First-principles data

* PbEuBr4 (space group R-3m, #166): r2SCAN+rVV10 number of electrons in occupied 4p states per Br atom 5.4, band center ε_4p − E_F of occupied Br states -4.61 eV
* BaHI (space group P4/nmm): r2SCAN+rVV10 number of electrons in occupied 5p states per Ba atom 6.0, band center ε_5p − E_VBM of occupied Ba states -12.12 eV, number of electrons in occupied 1s states per H atom 1.6, band center ε_1s − E_VBM of occupied H states -1.12 eV, number of electrons in occupied 5p states per I atom 5.7, band center ε_5p − E_VBM of occupied I states -2.01 eV
* C6H13N3O2S (space group P-1, #2): r2SCAN+rVV10 number of electrons in occupied 2p states per C atom 2.8, band center ε_2p − E_VBM of occupied C states -5.48 eV, number of electrons in occupied 1s states per H atom 0.6, band center ε_1s − E_VBM of occupied H states -5.64 eV, number of electrons in occupied 2p states per O atom 4.8, band center ε_2p − E_VBM of occupied O states -2.88 eV
* Lu15ScO24 (space group C2): r2SCAN number of electrons in occupied 2p states per O atom 4.9, band center ε_2p − E_VBM of occupied O states -2.10 eV
* BiCdPuO6 (space group P-31c, #163): r2SCAN+U number of electrons in occupied 6d states per Pu atom 1.6, band center ε_6d − E_VBM of occupied Pu states -3.69 eV, number of electrons in occupied 5f states per Pu atom 4.7, band center ε_5f − E_VBM of occupied Pu states -2.02 eV, number of electrons in occupied 2p states per O atom 4.7, band center ε_2p − E_VBM of occupied O states -2.37 eV
* Ag8As (space group I4/mmm, #139): r2SCAN number of electrons in occupied 4d states per Ag atom 9.9, band center ε_4d − E_F of occupied Ag states -4.73 eV, number of electrons in occupied 4s states per As atom 1.9, band center ε_4s − E_F of occupied As states -10.75 eV, number of electrons in occupied 4p states per As atom 4.0, band center ε_4p − E_F of occupied As states -3.31 eV
* ordered Sr0.5Ca1.5Ga (space group Pmc2_1, #26): r2SCAN number of electrons in occupied 4s states per Ga atom 1.7, band center ε_4s − E_F of occupied Ga states -5.64 eV, number of electrons in occupied 4p states per Ga atom 3.5, band center ε_4p − E_F of occupied Ga states -0.89 eV
* LaSbTe (space group P4/nmm): r2SCAN+rVV10 number of electrons in occupied 5d states per La atom 2.1, number of electrons in occupied 4f states per La atom 0.2, band center ε_4f − E_F of occupied La states -1.37 eV, number of electrons in occupied 5s states per Sb atom 1.7, band center ε_5s − E_F of occupied Sb states -8.98 eV, number of electrons in occupied 5p states per Sb atom 3.3